First-principles data

compound; space group; case; functional; remark; result
amorphous In-Zn oxide (In:Zn = 5:1); -; "Zn atom (bonded to 4 O; 3.72 Å from the defect) at interstitial H (charge -1; as H on metal; nearest metals In at 1.9 Å, In at 1.9 Å, In at 3.2 Å, In at 3.2 Å and In at 3.5 Å)"; LAK on r2SCAN geometries; "such values missed their lab check; a learned potential made the glass; usually not the lowest form at this charge; includes a lasting rearrangement of the glass; the sign means little, as η is near 1"; nuclear quadrupole coupling constant C_Q of ⁶⁷Zn 21.6 MHz
Mo3Si (trimolybdenum silicide); Pm-3n; substitutional Y impurity at the Si site (YSi); r2SCAN; -; "q_Bader(Y) 1.21 e; Y magnetic moment 0 μB; trace of the relaxation volume tensor 13.4 Å³; closest Y-Mo contact 2.84 Å"
monoclinic zirconia; P21/c; substitutional Rh impurity at the Zr site (RhZr), charge +2, spin 3/2, about C1 symmetry, nucleus: O with 3 Zr at 2.18 to 2.25 Å and 1 O at 2.49 Å, 2.87 Å from the atom with the most spin; HSE06; a lower, rearranged state exists; "¹⁷O isotropic hyperfine coupling constant -16.2 MHz; anisotropic part b of the ¹⁷O hyperfine interaction (A∥ = a_iso + 2b) -40.6 MHz; CQ(¹⁷O) -13.2 MHz; electric field gradient asymmetry parameter 0.03; N↑ − N↓ in the atom's Voronoi cell 0.798 electrons; spin-up minus spin-down s occupation in the atom's PAW sphere 0.012 electrons"
4H-SiC; P63mc; B on Si's site next to Mg on Si's site, 4H polytype, charge -1, spin 1, on the quasi-cubic site of Si and the quasi-cubic site of Si, about C1 symmetry, nucleus: Mg with 4 C at 2.08 to 2.16 Å, part of the defect, 2.16 Å from the atom with the most spin; DD-PBE0 on HSE06 geometries; "the ground state is unsure; the isotropic part lacks core polarization"; "²⁵Mg Fermi contact term a_iso 2.85 MHz; anisotropic ²⁵Mg hyperfine coupling constant b (A∥ = a + 2b) 1.65 MHz"